crystal	symmetry	system	method	remark	result
GaAs	F-43m	N on As's site at the coherent twin boundary on (111), a rotation twin, charge 0	HSE06 on r2SCAN geometries (VASP)	not checked against measurements	E_seg at the site nearest the fault plane, negative for binding 0.005 eV; E_seg at the most stable site near the fault, negative for binding 0.004 eV
substitutional Ge on the Ni site 0.7 Å below the Ni-terminated δ-Ni₂Si(100) surface	-	indexed with b < a < c, Ge off-site after relaxation	r2SCAN+rVV10 on rescaled rev-vdW-DF2 geometries	the same calculation in rev-vdW-DF2 missed its lab check on pure metals; reference state: a host atom moved far off its site	impurity segregation energy, E(this site) − E(same site type 3.8 Å deep) -1.34 eV
copper	Fm3̄m	substitutional Zn on the Cu site at the (111) extrinsic stacking fault	PBEsol on r2SCAN geometries	not checked against measurements	E_seg at the site nearest the fault plane, negative for binding -0.024 eV; E_seg at the most stable site near the fault, negative for binding -0.027 eV
substitutional As at the Nb site 3.3 Å below the Si-terminated NbSi₂(101̄2) surface	-	-	r2SCAN+rVV10 on rescaled rev-vdW-DF2 geometries	the same calculation in rev-vdW-DF2 missed its lab check on pure metals; metastable, as a structure with a displaced host atom lies lower; reference state: metastable, as a structure with a displaced host atom lies lower	impurity segregation energy, E(this site) − E(same site type 4.1 Å deep) -0.32 eV
gallium nitride	P6₃mc	manganese on a gallium site at an I2-type (0001) stacking fault, charge state -1	HSE06 on r2SCAN geometries	not checked against measurements	dopant segregation energy at the site closest to the fault plane, taken from the side of the polar fault with the lower dopant energy, negative values meaning segregation is favored 0.070 eV; dopant segregation energy at the most favorable site near the fault, taken from the side of the polar fault with the lower dopant energy, negative values meaning segregation is favored 0.005 eV
scandium trialuminide	Pm3̄m	magnesium on the scandium sublattice at an SISF on (111), displacement vector 1/3[1̄1̄2]	r²SCAN	not checked against measurements	E_seg at the site nearest the fault plane, negative for binding -0.280 eV; Δγ per 1% of sites (dilute random solution estimate) -5.3 mJ/m²
ZnO	P63mc	N on O's site at the I2 stacking fault on (0001), charge -1	PBEsol on r2SCAN geometries	not checked against measurements	dopant segregation energy at the site closest to the fault plane, taken from the side of the polar fault with the lower dopant energy, negative values meaning segregation is favored 0.050 eV; dopant segregation energy at the most favorable site near the fault, taken from the side of the polar fault with the lower dopant energy, negative values meaning segregation is favored -0.005 eV
silver	Fm3̄m	As_Ag at the unstable stacking fault along the 1/6[112̄] slip path on (111)	PBEsol on r2SCAN geometries	not checked against measurements	E_seg at the site nearest the fault plane, negative for binding -0.075 eV
carbon incorporated at one Sc lattice site 2.6 Å beneath the ScSi(010) surface (Sc-terminated)	-	axes c < a < b, C relaxes off the site	rev-vdW-DF2	this method missed its lab check on pure metals; run without spin, though it may be magnetic; metastable, as the impurity lies lower away from the site; reference state: run without spin, though it may be magnetic; reference state: metastable, as the impurity lies lower away from the site	impurity segregation energy, E(this site) − E(same site type 4.8 Å deep) -0.33 eV
cadmium sulfide	P6₃mc	antimony on a sulfur site at an I2-type (0001) stacking fault, charge state -1	PBEsol on r2SCAN geometries	not checked against measurements	dopant segregation energy at the site closest to the fault plane, taken from the side of the polar fault with the lower dopant energy, negative values meaning segregation is favored 0.008 eV; dopant segregation energy at the most favorable site near the fault, taken from the side of the polar fault with the lower dopant energy, negative values meaning segregation is favored -0.009 eV
ruthenium aluminide	Pm3̄m	Al-site Cr at the (110) generalized stacking fault, at the energy maximum along the [001] slip path,	RPBE on r2SCAN geometries	not checked against measurements; the reference site may not be converged; the guest's magnetic state differs between sites; the straight path's top, though a path that relaxes sideways is lower	E_seg at the site nearest the fault plane, negative for binding 0.206 eV; E_seg at the most stable site near the fault, negative for binding 0.001 eV
silicon carbide	P6₃mc	substitutional In on the Si site at the (3,1) single Shockley stacking fault on the (0001) plane, 4H, Zhdanov sequence towards the Si face, q = -1	HSE06 on r2SCAN geometries (VASP)	not checked against measurements; uncertain by about 0.005 eV from the potential step across the fault	segregation energy (on the site nearest the fault plane, negative if bound, from the bulk's hexagonal site, from the side of the polar fault on which the guest's energy is lower) 0.024 eV; segregation energy (on the lowest site near the fault, negative if bound, from the bulk's hexagonal site, from the side of the polar fault on which the guest's energy is lower) -0.072 eV
rhenium	P6₃/mmc	calcium on a rhenium site at an I2-type (0001) stacking fault	RPBE on r2SCAN geometries	not checked against measurements	E_seg at the site nearest the fault plane, negative for binding -0.787 eV
rhodium	Fm3̄m	Te_Rh at the (111) intrinsic stacking fault	r²SCAN	not checked against measurements	E_seg at the site nearest the fault plane, negative for binding -0.096 eV
Mo	Im-3m	Al on Mo's site at the top of the slip by 1/2[1-11] on (110)	PBEsol on r2SCAN geometries	not checked against measurements	E_seg at the site nearest the fault plane, negative for binding -0.352 eV
Al in place of one Si atom 3.0 Å below the Co/Si-terminated CoSi(100) surface	-	-	RPBE on rescaled rev-vdW-DF2 geometries	the same calculation in rev-vdW-DF2 missed its lab check on pure metals	impurity segregation energy, E(this site) − E(same site type 4.4 Å deep) 0.02 eV
aluminum	Fm3̄m	Ca_Al at the unstable stacking fault along the 1/6[112̄] slip path on (111)	r²SCAN	not checked against measurements	E_seg at the site nearest the fault plane, negative for binding -0.331 eV; Δγ per 1% of sites (dilute random solution estimate) -19.1 mJ/m²
InSb	F-43m	Mg on In's site at the intrinsic stacking fault on (111), charge -1	PBEsol on rescaled r2SCAN geometries (VASP)	not checked against measurements; uncertain by about 0.005 eV from the potential step across the fault	dopant segregation energy at the site closest to the fault plane, taken from the side of the polar fault with the lower dopant energy, negative values meaning segregation is favored -0.002 eV; dopant segregation energy at the most favorable site near the fault, taken from the side of the polar fault with the lower dopant energy, negative values meaning segregation is favored -0.011 eV
Au	Fm-3m	Rh on Au's site at the top of the slip by 1/6[11-2] on (111)	RPBE on r2SCAN geometries	not checked against measurements	E_seg at the site nearest the fault plane, negative for binding 0.105 eV; E_seg at the most stable site near the fault, negative for binding 0.007 eV
platinum	Fm3̄m	Cu substituting for Pt at the (111) coherent twin boundary	r²SCAN	not checked against measurements	E_seg at the site nearest the fault plane, negative for binding 0.045 eV; E_seg at the most stable site near the fault, negative for binding -0.016 eV
GaP	F-43m	Sb on P's site at the coherent twin boundary on (111), a rotation twin, charge 0	r2SCAN (VASP)	not checked against measurements	E_seg at the site nearest the fault plane, negative for binding -0.031 eV
substitutional W at a top-layer Si site of the Si-terminated IrSi(011) surface	-	b < a < c setting	rev-vdW-DF2	this method missed its lab check on pure metals; reference state: a whole plane shifted sideways, so it may depend on the slab's size	impurity segregation energy, E(this site) − E(same site type 4.5 Å deep) 0.86 eV
silicon	Fd3̄m	substitutional Ga on the Si site at the (111) extrinsic stacking fault, charge state -1	PBEsol on rescaled r2SCAN geometries (VASP)	not checked against measurements	E_seg at the site nearest the fault plane, negative for binding -0.008 eV; E_seg at the most stable site near the fault, negative for binding -0.025 eV
titanium disilicide	Fddd	substitutional Ge on the Si site at a stacking fault on the (001) plane, 1/4[110] shift, indexed in the cell with c > a > b	PBEsol on r2SCAN geometries	not checked against measurements	E_seg at the site nearest the fault plane, negative for binding -0.021 eV
AlN	P63mc	As on Al's site at the inversion domain boundary of the type IDB* on (10-10), charge 0	PBEsol on r2SCAN geometries	not checked against measurements	E_seg at the site nearest the fault plane, negative for binding -0.186 eV
titanium	P6₃/mmc	niobium on a titanium site at an I2-type (0001) stacking fault	r²SCAN	not checked against measurements	E_seg at the site nearest the fault plane, negative for binding -0.222 eV
hafnium	P6₃/mmc	indium on a hafnium site at an I2-type (0001) stacking fault	r²SCAN	not checked against measurements	E_seg at the site nearest the fault plane, negative for binding -0.394 eV
indium phosphide	F4̄3m	Si_In at the (111) intrinsic stacking fault, charge state +1	PBEsol on rescaled r2SCAN geometries (VASP)	not checked against measurements; uncertain by about 0.005 eV from the potential step across the fault	dopant segregation energy at the site closest to the fault plane, taken from the side of the polar fault with the lower dopant energy, negative values meaning segregation is favored 0.026 eV; dopant segregation energy at the most favorable site near the fault, taken from the side of the polar fault with the lower dopant energy, negative values meaning segregation is favored -0.008 eV
tungsten	Im3̄m	In_W at the unstable stacking fault along the 1/2[111̄] slip path on (112)	r²SCAN	not checked against measurements	E_seg at the site nearest the fault plane, negative for binding -1.008 eV
osmium	P6₃/mmc	silver on an osmium site at an I2-type (0001) stacking fault	RPBE on r2SCAN geometries	not checked against measurements; the reference site may not be converged	E_seg at the site nearest the fault plane, negative for binding -0.743 eV
Mo in place of one Si atom in the top plane of the Si-terminated MnP-type RhSi(011) surface	-	b < a < c setting	RPBE on rescaled rev-vdW-DF2 geometries	the same calculation in rev-vdW-DF2 missed its lab check on pure metals; magnetic, but relaxed without spin; reference state: a whole plane shifted sideways, so it may depend on the slab's size	impurity segregation energy, E(this site) − E(same site type 4.2 Å deep) -0.02 eV
iridium	Fm3̄m	Y_Ir at the unstable stacking fault along the 1/6[112̄] slip path on (111)	RPBE on r2SCAN geometries	not checked against measurements	E_seg at the site nearest the fault plane, negative for binding -0.437 eV